Formula & Space group & Case & Functional & Result \\
\hline
orthorhombic UFeSe$_{3}$ & Cmcm, #63 & - & DFT (LDA) & near-Fermi-level density of states (DOS, window half-width ≈ 0.2 eV) 1.664 states/eV per atom; spin polarisation of the electronic states near the Fermi level 91.29 %; largest single-site spin moment (m$_{max}$) 1.752 μB \\
monoclinic NpSi$_{2}$ & C2/c, #15 & +4.5% (001) biaxial strain & DFT (LDA) & net magnetization 0.00 μB/atom \\